Calculated properties

HfZrO4 in Pc, Sc on Hf's site next to a vacancy of O, polar orthorhombic phase, Hf and Zr in alternate (001) planes, charge +2, spin 1/2, on the O site with 2 Hf and 1 Zr at a mean 2.11 Å, about C1 symmetry, nucleus: Hf with 7 O at 2.06 to 2.26 Å, 3.16 Å from the atom with the most spin | r²SCAN on HSE06 geometries (remark: the isotropic part lacks core polarization) | Hf-177 isotropic HFCC: -1.67 MHz | ¹⁷⁷Hf anisotropic hyperfine parameter b (A∥ = a + 2b): 0.35 MHz